Calculated properties

a model fitted to full electron-phonon transport (PBEsol, on bands fitted to HSE06's, with spin-orbit coupling) gives rock salt TlCl (carriers: electrons) a highest direction-averaged electron power factor (PF), modelled by a fit to full matrix elements of 5.6 μW/(cm K²).
a model fitted to full electron-phonon transport (PBEsol, on bands fitted to HSE06's) gives rhombohedral K3Cu3P2 (#166) (carriers: electrons) a highest direction-averaged electron power factor (PF), modelled by a fit to full matrix elements of 15 μW/(cm K²).
a model fitted to full electron-phonon transport (PBEsol, on bands fitted to HSE06's) gives Mg3ZnO4 (Pm-3m) (carriers: electrons) a highest direction-averaged electron power factor (PF), modelled by a fit to full matrix elements of 5.4 μW/(cm K²).
a model fitted to full electron-phonon transport (PBEsol, on bands fitted to HSE06's, with spin-orbit coupling) gives KNbSe2 (P63/mmc) a highest direction-averaged electron power factor (PF), modelled by a fit to full matrix elements of 44 μW/(cm K²).